First-principles data

Calculations on the gas-phase dissociative ionization e⁻ + GeMe3(NEtMe) → GeMe3 + NEtMe⁺ (rearranged) + 2 e⁻ with PBE0-D3(BJ)//ωB97X-D3(BJ) (remark: not checked against measurements) yield a thermochemical threshold at 0 K of 8.31 eV.